{"compound": "IrCoGeSi(001) slab", "space_group": "P21", "system": "9.6 Å slab", "method": "PBEsol", "work function [eV]": 4.6}
{"compound": "Re2C(10-10) slab", "space_group": "P63/mmc", "system": "5.0 Å slab", "method": "r2SCAN", "work function [eV]": 4.7}
{"compound": "La3Pb7(100) slab", "space_group": "Cmmm", "system": "9.5 Å slab", "method": "PBE+D3(BJ)", "work function [eV]": 3.5}
{"compound": "CaSr3", "system": "(111) film, about 14 Å thick", "method": "PBE", "work function [eV]": 2.6}
{"compound": "GeSb2Te4", "system": "neutral Sb-on-Te antisite (next to 3 Ge and 3 Sb) in a sheet, simulation box of 28 atoms", "method": "LDA", "remark": "doubtful", "work function [eV]": 5.3}
{"compound": "Sc2Al(11-20) slab", "space_group": "P63/mmc", "system": "12.2 Å slab", "method": "PBE", "work function [eV]": 3.7}
{"compound": "SiC(010) slab", "space_group": "Cm", "system": "7.2 Å slab", "method": "LDA", "work function [eV]": 4.9, "measured": "SiC (phase not stated): work function = 4.4 eV"}
{"compound": "C49 ZrSi2(001) slab", "system": "5.5 Å slab", "method": "LDA", "work function [eV]": 4.5, "measured": "ZrSi2 (Cmcm): work function = 3.95 eV"}
{"compound": "SrZnAlSi2", "space_group": "P3m1", "system": "(11-20) surface, 8.3 Å film", "method": "PBE+D3", "work function [eV]": 4.0}
{"compound": "Bi2OS2", "system": "substitutional P impurity at the S site (1-fold site) in a sheet, 12.5% P doping", "method": "WC", "remark": "doubtful", "work function [eV]": 5.2}
{"compound": "PtCoOSe", "space_group": "R3m", "system": "(11-20) surface, 4.7 Å film", "method": "PBE+U", "work function [eV]": 4.9}
{"compound": "TiH2", "system": "thin (101)-oriented layer, t ≈ 8 Å, outermost H atoms replaced with O", "method": "PBE", "work function [eV]": 4.9}